First-principles data

Ti₇Cr₂In₂N₈ in P-3m1, no. 164 | r²SCAN | density ρ 6.18 g/cm³ | decomposition energy ΔEd (compound minus competing phases) 40 meV/atom | E_coh per atom 5.84 eV per atom | DOS at EF 0.39 per eV per atom
Ti2Mo3S in P4/nmm | rev-vdW-DF2 | density ρ 7.33 g/cm³ | decomposition energy ΔEd (compound minus competing phases) 94 meV/atom | DOS at EF 0.53 per eV per atom
Cu2HgGeTe4 in P21/m | r2SCAN+rVV10 | density ρ 6.75 g/cm³ | decomposition energy ΔEd (compound minus competing phases) 57 meV/atom | E_coh per atom 2.95 eV per atom | DOS at EF 0.07 per eV per atom [experiment: Cu2HgGeTe4 (tetragonal, I-42m): density = 6.743 g/cm³ (calculated from X-ray cell)]
Au₂SrO₂ in I4₁/amd, no. 141 | r²SCAN | density ρ 9.73 g/cm³ | decomposition energy ΔEd (compound minus competing phases) 158 meV/atom | E_coh per atom 4.10 eV per atom
TiAg₂TeO₆ in R3, no. 146 | r²SCAN | density ρ 6.15 g/cm³ | decomposition energy ΔEd (compound minus competing phases) -3 meV/atom | E_coh per atom 4.45 eV per atom
Ni₅HoSi₃ in Pnma, no. 62 | r²SCAN | density ρ 7.89 g/cm³ | decomposition energy ΔEd (compound minus competing phases) -17 meV/atom | DOS at EF 0.43 per eV per atom
AlInP₂ in P4₁2₁2, no. 92 | r2SCAN+rVV10 | density ρ 3.54 g/cm³ | decomposition energy ΔEd (compound minus competing phases) 81 meV/atom | E_coh per atom 3.83 eV per atom
TeSe₅ in C2, no. 5 | r2SCAN+rVV10 | density ρ 5.18 g/cm³ | decomposition energy ΔEd (compound minus competing phases) 1 meV/atom | E_coh per atom 2.67 eV per atom
ZnSnB₂O₆ in R-3, no. 148 | r²SCAN | density ρ 5.19 g/cm³ | decomposition energy ΔEd (compound minus competing phases) 5 meV/atom | E_coh per atom 5.58 eV per atom
TlRh in Pm-3m, no. 221 | r2SCAN+rVV10 | density ρ 14.56 g/cm³ | decomposition energy ΔEd (compound minus competing phases) 76 meV/atom | E_coh per atom 4.00 eV per atom | DOS at EF 0.75 per eV per atom
Zr4TiN in C2/m | r²SCAN | density ρ 6.18 g/cm³ | decomposition energy ΔEd (compound minus competing phases) 47 meV/atom | E_coh per atom 6.03 eV per atom | DOS at EF 0.52 per eV per atom
Fe12Al4C3 in Im-3m | r²SCAN | density ρ 6.31 g/cm³ | decomposition energy ΔEd (compound minus competing phases) 136 meV/atom | E_coh per atom 4.93 eV per atom | DOS at EF 0.45 per eV per atom
Al₅In₃O₁₂ in Ia-3d, no. 230 | r²SCAN | density ρ 5.38 g/cm³ | decomposition energy ΔEd (compound minus competing phases) 48 meV/atom | E_coh per atom 5.68 eV per atom
Na12Ce7O19(O2) in P1 | r²SCAN | density ρ 4.58 g/cm³ | decomposition energy ΔEd (compound minus competing phases) 47 meV/atom | E_coh per atom 5.15 eV per atom
chalcopyrite GaCuSe₂ | r2SCAN+rVV10 | density ρ 5.61 g/cm³ | decomposition energy ΔEd (compound minus competing phases) -40 meV/atom | E_coh per atom 3.69 eV per atom [experiment: density = 5.56 g/cm³ (chalcopyrite), cohesive energy = 3.456 eV per atom (mass spectrometry)]
RuCd₈Hg₂MgS₁₂ in P1, no. 1 | r2SCAN+rVV10 | density ρ 5.09 g/cm³ | decomposition energy ΔEd (compound minus competing phases) 149 meV/atom | E_coh per atom 3.03 eV per atom
NaHf4Ta5C8Sb2 in R-3m | r²SCAN | density ρ 11.94 g/cm³ | decomposition energy ΔEd (compound minus competing phases) 61 meV/atom | E_coh per atom 7.38 eV per atom | DOS at EF 0.34 per eV per atom
MgSr₂O₂Br₂ in I4/mmm, no. 139 | r2SCAN+rVV10 | density ρ 4.75 g/cm³ | decomposition energy ΔEd (compound minus competing phases) 37 meV/atom | E_coh per atom 4.82 eV per atom
SnGe₂Si in R3m, no. 160 | r²SCAN | density ρ 4.87 g/cm³ | E_coh per atom 3.82 eV per atom | DOS at EF 0.009 per eV per atom
In₄ZnCd₄Cu₄Li₂GeSe₁₆ in Pmm2, no. 25 | r2SCAN+rVV10 | density ρ 5.39 g/cm³ | decomposition energy ΔEd (compound minus competing phases) 37 meV/atom | E_coh per atom 3.29 eV per atom
CePmN2 in R-3m | r²SCAN | density ρ 7.92 g/cm³ | decomposition energy ΔEd (compound minus competing phases) -4 meV/atom | DOS at EF 0.52 per eV per atom
PtNi₂Ta in I4/mmm, no. 139 | r²SCAN | density ρ 15.41 g/cm³ | decomposition energy ΔEd (compound minus competing phases) 54 meV/atom | E_coh per atom 6.22 eV per atom | DOS at EF 0.36 per eV per atom
Al₁₅AgO₂₄ in R3, no. 146 | r²SCAN | density ρ 4.26 g/cm³ | decomposition energy ΔEd (compound minus competing phases) 55 meV/atom | E_coh per atom 6.18 eV per atom
K2Hf4Zr2C3O6 in C2/m | r²SCAN | density ρ 7.47 g/cm³ | decomposition energy ΔEd (compound minus competing phases) 52 meV/atom | E_coh per atom 6.96 eV per atom | DOS at EF 0.15 per eV per atom
AuBaSb in P6₃/mmc, no. 194 | r2SCAN+rVV10 | density ρ 8.24 g/cm³ | decomposition energy ΔEd (compound minus competing phases) -127 meV/atom | E_coh per atom 4.01 eV per atom | DOS at EF 0.03 per eV per atom
BiCoWTa in Cmcm, no. 63 | r²SCAN | density ρ 13.69 g/cm³ | E_coh per atom 5.73 eV per atom | DOS at EF 0.318 per eV per atom
MoYS₃ in P-31m, no. 162 | r²SCAN | density ρ 3.63 g/cm³ | decomposition energy ΔEd (compound minus competing phases) 304 meV/atom | E_coh per atom 5.06 eV per atom
CdP2 in Pna21 | r²SCAN | density ρ 4.13 g/cm³ | decomposition energy ΔEd (compound minus competing phases) -45 meV/atom | E_coh per atom 2.82 eV per atom [experiment: density = 4.19 g/cm³ (α, single crystal, directly measured density)]
Bi₂Ac₃ in R-3m, no. 166 | optB86b-vdW | density ρ 8.44 g/cm³ | decomposition energy ΔEd (compound minus competing phases) 185 meV/atom | DOS at EF 0.54 per eV per atom
MnNb in Pm-3m, no. 221 | r²SCAN | density ρ 8.64 g/cm³ | E_coh per atom 4.81 eV per atom | DOS at EF 0.30 per eV per atom
layered perovskite Ti₂La₂O₇ in P2₁, no. 4 | r2SCAN+U | density ρ 5.75 g/cm³ | decomposition energy ΔEd (compound minus competing phases) -26 meV/atom [experiment: density = 5.6 g/cm³]
WSeS in P-3m1, no. 164 | r2SCAN+rVV10 | density ρ 8.43 g/cm³ | decomposition energy ΔEd (compound minus competing phases) 11 meV/atom | E_coh per atom 5.48 eV per atom